formula; case; theory; remark; result
gas-phase reaction CH3C(CH3)NCCH → CH3CNCCH + CH3; -; optB88-vdW//PBE0-D3(BJ); not checked against measurements; ΔHr(T = 298 K) 368.7 kJ mol⁻¹
gas-phase reaction SiCl3(NMe2) → SiHCl3 + MeN=CH2; -; r2SCAN-D4//PBE0-D3(BJ); not checked against measurements; 298 K reaction enthalpy 168.9 kJ mol⁻¹
gas-phase reaction SnH3(nPr) → SnH2 + C3H8; -; ωB97M(2)//PBE0-D3(BJ); not checked against measurements; 298 K reaction enthalpy 57.0 kJ mol⁻¹
gas-phase reaction SiBr2(CH3)2 → C2H6 + SiBr2; -; ωB97M-V//PBE0-D3(BJ); not checked against measurements; ΔHr(T = 298 K) 203.9 kJ mol⁻¹
the gas-phase reaction RuO4 → RuO3 + O; -; ωB97M-V//PBE0-D3(BJ); "not checked against measurements; unsure, as CCSD(T) disagrees"; ΔHr(T = 298 K) 323.3 kJ mol⁻¹
gas-phase reaction GeH3(nPr) → GeH4 + propene; -; ωB97M-V//PBE0-D3(BJ); not checked against measurements; "298 K reaction enthalpy 98.7 kJ mol⁻¹; ΔG (298 K, 1 bar) 57 kJ mol⁻¹; ΔG (500 K, 1 bar) 27 kJ mol⁻¹; ΔG (700 K, 1 bar) -2 kJ mol⁻¹"
gas-phase reaction Al(N(CH3)2)Cl2 → AlCl2 + N(CH3)2; -; ωB97M(2)//PBE0-D3(BJ); not checked against measurements; ΔHr(T = 298 K) 394.9 kJ mol⁻¹
homogeneous gas reaction in which WOF4 and Al(CH3)3 swap ligands to yield WO(CH3)F3 and Al(CH3)2F; -; PW6B95-D3(BJ)//ωB97X-D3(BJ); not checked against measurements; ΔHr(T = 298 K) -66.7 kJ mol⁻¹
gas-phase oxidative addition MoCp(CO)(NO) + H2O → MoHCp(OH)(CO)(NO); -; r2SCAN-D4//ωB97X-D3(BJ) (ωB97X-V for some structures); the same calculation in ωB97M-V missed its lab check on transition metals' reaction enthalpies; ΔHr(T = 298 K) -89.0 kJ mol⁻¹
vapor-phase conversion of RhH(CO)4 and CH3 into Rh(CO)4 and CH4 by an abstraction mechanism; -; PW6B95-D3(BJ)//ωB97X-D3(BJ); the same calculation in ωB97M-V missed its lab check on transition metals' reaction enthalpies; ΔHr(T = 298 K) -166.4 kJ mol⁻¹
gas-phase reaction Ru(PF3)5 → Ru(PF3)4 + PF3; -; r2SCAN+rVV10//PBE0-D3(BJ); the same calculation in ωB97M-V missed its lab check; ΔHr(T = 298 K) 186.7 kJ mol⁻¹
the gas-phase reaction AlCl2(OtBu) → AlCl2(OH) + Me2C=CH2; -; ωB97M(2)//PBE0-D3(BJ); not checked against measurements; 298 K reaction enthalpy 63.6 kJ mol⁻¹
gas-phase protolysis Cu(Me-amd) + N2H4 → Cu(NH2NH) + HMe-amd; HMe-amd: N,N'-dimethylacetamidine, Me-amd: N,N'-dimethylacetamidinate; PBE0-D3(BJ)//ωB97X-D3(BJ); the same calculation in ωB97M-V missed its lab check on transition metals' reaction enthalpies; ΔHr(T = 298 K) 61.5 kJ mol⁻¹
the gas-phase reaction HfCl4 + SiH(NH2)3 → HfHCl3 + SiCl(NH2)3; "second reactant: a molecular model of a hydride on nitride; surface modeled: silicon nitride"; ωB97M-V//ωB97X-D3(BJ); "not checked against measurements; the pair has a much lower bound form, so the molecule may stay on the site instead"; "ΔHr(T = 298 K) 77.4 kJ mol⁻¹; molar Gibbs energy change on reaction at 100 °C and a pressure of 1 bar 72.4 kJ mol⁻¹; molar Gibbs energy change on reaction at 200 °C and a pressure of 1 bar 70.7 kJ mol⁻¹; molar Gibbs energy change on reaction at 300 °C and a pressure of 1 bar 69.0 kJ mol⁻¹; molar Gibbs energy change on reaction at 400 °C and a pressure of 1 bar 67.1 kJ mol⁻¹"
oxidative addition reaction [Rh(acac)] + SiH4 → [RhH(SiH3)(acac)] in the gas phase; acac: acetylacetonate; PBE0-D3(BJ)//ωB97X-D3(BJ); "the same calculation in ωB97M-V missed its lab check on transition metals' reaction enthalpies; a ground state's spin is unsure; the bond is only partly broken in the product"; ΔHr(T = 298 K) -198.9 kJ mol⁻¹
gas-phase reaction Al(CH3CH(CH2)CH3)2(dmap) → Al(CH3CH(CH2)CH3)(dmap) + CH3CH(CH2)CH3; dmap: 1-dimethylamino-2-propoxide; rev-vdW-DF2//PBE0-D3(BJ); not checked against measurements; ΔHr(T = 298 K) 321.2 kJ mol⁻¹
gas-phase reaction C6H5NH2 + Si(OCH3)(OSiH3)3 → CH3OH + Si(OSiH3)3(NHC6H5); "second reactant: a molecular model of a methoxy group; surface modeled: silica"; PW6B95-D3(BJ)//ωB97X-D3(BJ); not checked against measurements; ΔHr(T = 298 K) 36.5 kJ mol⁻¹
gas-phase reaction SnH3(OiPr) → SnH4 + Me2CO; -; ωB97M-V//PBE0-D3(BJ); not checked against measurements; "298 K reaction enthalpy 59.2 kJ mol⁻¹; ΔG (298 K, 1 bar) 16 kJ mol⁻¹; ΔG (500 K, 1 bar) -14 kJ mol⁻¹; ΔG (700 K, 1 bar) -43 kJ mol⁻¹"
gas-phase abstraction Al(CH3CH(CH3)O)(CH3)2 + OH → Al(CH3C(CH3)O)(CH3)2 + H2O; -; ωB97M-V//ωB97X-D3(BJ); -; "ΔHr(T = 298 K) -104.0 kJ mol⁻¹; molar Gibbs energy change on reaction at 100 °C and a pressure of 1 bar -108.3 kJ mol⁻¹; molar Gibbs energy change on reaction at 200 °C and a pressure of 1 bar -109.6 kJ mol⁻¹; molar Gibbs energy change on reaction at 300 °C and a pressure of 1 bar -110.9 kJ mol⁻¹; molar Gibbs energy change on reaction at 400 °C and a pressure of 1 bar -112.3 kJ mol⁻¹"
gas-phase reaction NbI5 + CH3OH → Nb(CH3O)I4 + HI; -; PW6B95-D3(BJ)//ωB97X-D3(BJ); the same calculation in ωB97M-V missed its lab check on transition metals' reaction enthalpies; ΔHr(T = 298 K) -36.6 kJ mol⁻¹
the gas-phase reaction Nb((CH3)3CN)(N(CH3)2)3 → Nb(N(CH3)2)3 + (CH3)3CN; -; optB88-vdW//PBE0-D3(BJ); "not checked against measurements; a species has a lower, rearranged form"; ΔHr(T = 298 K) 562.0 kJ mol⁻¹
gas-phase reaction Ru(C2H5)Cp(CO)2 + cyclo[OSiH2OSiH2OSiH2OSiH2] → Ru(OSiH2OSiH2OSiH2OSiH2CH2CH3)Cp(CO)2; "second reactant: a molecular model of a siloxane ring of four Si; surface modeled: silica"; ωB97M-V//ωB97X-D3(BJ); not checked against measurements; "ΔHr(T = 298 K) 77.3 kJ mol⁻¹; molar Gibbs energy change on reaction at 100 °C and a pressure of 1 bar 146.4 kJ mol⁻¹; molar Gibbs energy change on reaction at 200 °C and a pressure of 1 bar 165.9 kJ mol⁻¹; molar Gibbs energy change on reaction at 300 °C and a pressure of 1 bar 185.3 kJ mol⁻¹; molar Gibbs energy change on reaction at 400 °C and a pressure of 1 bar 204.7 kJ mol⁻¹"
gas-phase reaction CHCCHCCCHCHO → CHCCHCCCH + HCO; -; RPBE//PBE0-D3(BJ); not checked against measurements; ΔHr(T = 298 K) 311.2 kJ mol⁻¹
the gas-phase reaction Hf(CH3O)(MeCp)2(CH3) + B(OH)(OSiH3)2 → Hf(OB(OSiH3)2)(MeCp)2(CH3) + CH3OH; "second reactant: a molecular model of boron's hydroxyl; surface modeled: silica"; PBE0-D3(BJ)//ωB97X-D3(BJ); not checked against measurements; ΔHr(T = 298 K) -24.8 kJ mol⁻¹
gas-phase reaction NbF4 → NbF3 + F; -; r2SCAN+rVV10//PBE0-D3(BJ); "not checked against measurements; a ground state's spin is unsure"; ΔHr(T = 298 K) 570.7 kJ mol⁻¹
the gas-phase protolysis TiCl4 + HI → TiCl3I + HCl; -; ωB97M-V//ωB97X-D3(BJ); this method missed its lab check on transition metals' reaction enthalpies; "ΔHr(T = 298 K) 14.6 kJ mol⁻¹; molar Gibbs energy change on reaction at 100 °C and a pressure of 1 bar 11.5 kJ mol⁻¹; molar Gibbs energy change on reaction at 200 °C and a pressure of 1 bar 11.0 kJ mol⁻¹; molar Gibbs energy change on reaction at 300 °C and a pressure of 1 bar 10.5 kJ mol⁻¹; molar Gibbs energy change on reaction at 400 °C and a pressure of 1 bar 10.1 kJ mol⁻¹"
gas-phase reaction BMe3 + NH3 → BMe2(NH2) + CH4; -; PBE0-D3(BJ); not checked against measurements; "298 K reaction enthalpy -125.4 kJ mol⁻¹; entropy of reaction at 298 K and 1 bar -22 J/(mol K)"
gas-phase reaction MoCl4(NCMe)2 + H2 → MoHCl3(NCMe)2 + HCl; NCMe: acetonitrile; CCSD(T)//PBE0-D3(BJ); not checked against measurements; 298 K reaction enthalpy 92.3 kJ mol⁻¹
the gas-phase reaction Ru(EtCp)(dmpd) + NH3 → Ru(EtCp)(NH2) + Hdmpd; dmpd: 2,4-dimethylpentadienyl; ωB97M(2)//PBE0-D3(BJ); not checked against measurements; 298 K reaction enthalpy 242.8 kJ mol⁻¹
the gas-phase reaction Ge(hmds)2 + H2O → Ge(hmds)(OH) + SiMe3(NHSiMe3); hmds: bis(trimethylsilyl)amido; r2SCAN-D4//PBE0-D3(BJ); not checked against measurements; 298 K reaction enthalpy -51.3 kJ mol⁻¹
gas-phase reaction CH3CH2CH2N(CH3)CH3 → HN(CH3)2 + CH3CHCH2; -; CCSD(T)//PBE0-D3(BJ); not checked against measurements; ΔHr(T = 298 K) 74.8 kJ mol⁻¹
vapor-phase conversion of TaI5 and SiCl3 into TaI4 and SiCl3I by an abstraction mechanism; -; PBE0-D3(BJ)//ωB97X-D3(BJ); "the same calculation in ωB97M-V missed its lab check on transition metals' reaction enthalpies; strong spin-orbit coupling is left out"; ΔHr(T = 298 K) -116.5 kJ mol⁻¹